trigonal ordered Sc₀.₂₅Al₀.₇₅N (P3m1) by PBE => lowest q = 0 optical phonon frequency ν_opt (minus sign if imaginary) 119.1 cm-1, relative permittivity ε_r (electronic contribution, averaged over directions) 5.287
tetragonal Pd₃Pt₅ (I4/mmm) by PET-OMat-S (machine-learned potential) => lowest q = 0 optical phonon frequency ν_opt (minus sign if imaginary) 85.66 cm-1